DFT results

With ωB97X-D3(BJ), we obtain for an intermediate of the gas-phase ligand exchange Cu(Me-amd) + AlCl3 → CuCl + Al(Me-amd)Cl2 (singlet, with both the old and the new bonds; Me-amd: N,N'-dimethylacetamidinate) an entropy at 298 K and 1 bar relative to the separated reactants of -186.2 J/(mol K) and a total Hirshfeld charge on the first reactant's atoms of 0.30 e. With transition-state theory on optB88-vdW//r²SCAN+rVV10, we obtain for the reaction BuSH → SBu* + H* (by S-H scission; BuSH = butanethiol) on amorphous WO3 with 4.1 OH per nm² (a model of tungsten's native oxide) (1.46 nm² cell, gas at 10 Pa) (remark: r2SCAN+rVV10 missed its lab check on sticking probabilities; one patch of a glass that a learned potential made; the product can fall back, so it assumes a further step that takes 1 s; with estimated vibrations) a log10 of the net rate per site in s⁻¹, ignoring competing reactions (150 °C) of -8.6, a log10 of the net rate per site in s⁻¹, ignoring competing reactions (250 °C) of -9.5, a log10 of the net rate per site in s⁻¹, ignoring competing reactions (350 °C) of -10.1 and a log10 of the net rate per site in s⁻¹, ignoring competing reactions (450 °C) of -10.5. Calculations on vacancy-compensated Y-doped Pca2₁ Hf0.5Zr0.5O2, Y on 6.25% of cation sites and vacancies on 1.56% of O sites ((111) thin film, +1% epitaxial strain, one Hf15Zr15Y2O63 SQS supercell, lowest unconstrained path found for ferroelectric switching of 32 f.u.) with HSE06 on r²SCAN+rVV10 geometries (remark: not checked against measurements) yield a switching barrier of 32.2 meV per formula unit. Calculations on the C_O–N_O pair in β-Ga2O3 (C2/m) (most stable configuration of each charge state) with r2SCAN meta-GGA (remark: not checked against measurements) yield a relaxation volume (charge +1, Fermi level at the valence band top) of 6.1 Å³, a relaxation volume (charge +1, Fermi level at the conduction band bottom) of 13.3 Å³, a slope of the formation energy with tensile biaxial strain in the (001) plane (charge +1, Fermi level at the valence band top) of -54 meV/% and a slope of the formation energy with tensile strain under uniaxial stress along [100] (charge +1, Fermi level at the valence band top) of 45 meV/%. With r²SCAN+rVV10, we obtain for the band of the Si-H stretch of SiH3 bonded to C (the higher in wavenumber of 2 such; one mode per cell) at the reacting site after the step SiH4(g) → SiH3* + H* (at two bonded surface atoms (bare Si and bare C)) on 4H-SiC(11-20) surface with all other sites capped by H (cell area 1.1 nm²) (remark: not checked against measurements; the product may have lower forms) an infrared intensity (per cell, field normal to the surface) of 15 km/mol. With r2SCAN meta-GGA, we obtain for the Ti_Hf–H_i pair in monoclinic HfO2 (most stable configuration of each charge state) (remark: the pair may not be bound; not checked against measurements) a transition level above valence band (0/-2) of 3.57 eV, a pressure coefficient of the transition level's height above the valence band (0/-2) of 18 meV/GPa and a pressure coefficient of the transition level's depth below the conduction band (0/-2) of -13 meV/GPa. With LAK + Boltzmann transport with a constant mean free path, we obtain for C2 Cl5 La4 (Immm) (r²SCAN geometry, a < b < c setting) (remark: the same calculation in r2SCAN missed its lab check; without dispersion, so weakly bound layers or chains may lie too far apart; a component's sign depends on the scattering that is assumed; may not be converged; so anisotropic that a polycrystal's value can lie far from the mean; numerically unsure, as it hardly conducts in one direction) an ordinary weak-field Hall coefficient at 295 K (negative if electron-like) (field along a) of 3.68 ×10⁻¹⁰ m³/C, an ordinary weak-field Hall coefficient at 295 K (negative if electron-like) (field along b) of -24.0 ×10⁻¹⁰ m³/C, an ordinary weak-field Hall coefficient at 295 K (negative if electron-like) (field along c) of -9.09 ×10⁻¹⁰ m³/C and an ordinary weak-field Hall coefficient at 295 K (negative if electron-like) (averaged over directions) of -9.80 ×10⁻¹⁰ m³/C. Calculations on Sn on Si's site next to interstitial H in alpha-quartz SiO2 (P3221) (charge +1, C1 symmetry, atom: the defect's H, with 1 O as neighbours) with r2SCAN meta-GGA yield a single-atom (Einstein) wavenumber (stiffest axis, with all other atoms held) of 3215 cm-1, a single-atom (Einstein) wavenumber (middle axis, with all other atoms held) of 1188 cm-1 and a single-atom (Einstein) wavenumber (softest axis, with all other atoms held) of 622 cm-1. With PW6B95-D3(BJ)//ωB97X-D3(BJ), we obtain for the ligand-exchange pathway from Ga(CH3)3 + SiH(CH3)3 to GaH(CH3)2 + Si(CH3)4 in the gas phase (remark: not checked against measurements) a reaction enthalpy at 298 K of -12.7 kJ/mol. With r²SCAN-D4//ωB97X-D3(BJ), we obtain for gaseous Ru(allyl) (name: (allyl)ruthenium) (remark: not checked against measurements; lacks the spin-orbit correction) a vertical electron affinity of 0.47 eV. Calculations on an In atom (bonded to 5 O; 3.93 Å from the defect) at an O vacancy (charge +2; the missing O was bonded to 1 In and 2 Ga; nearest metals Ga at 2.1 Å, In at 2.1 Å, Ga at 2.2 Å, Ga at 2.6 Å and Ga at 3.4 Å) in amorphous InGaO_x (In/Ga = 1/2) with r2SCAN meta-GGA (remark: such values missed their lab check, which had only other elements; a learned potential made the glass; includes a lasting rearrangement of the glass) yield a quadrupole coupling C_Q of ¹¹⁵In of -215 MHz and a field-gradient asymmetry η of 0.66. Calculations on dissociation of adsorbed SiCl2I2 into SiCl2I* and I* on Si-terminated t-WSi2(112) (tetragonal) with harmonic transition-state theory on RPBE//rev-vdW-DF2 (remark: an adsorbate has partly split) yield a log10 of the forward rate constant in s⁻¹ (200 °C) of 11.5, a log10 of the forward rate constant in s⁻¹ (300 °C) of 11.6 and a log10 of the forward rate constant in s⁻¹ (400 °C) of 11.6.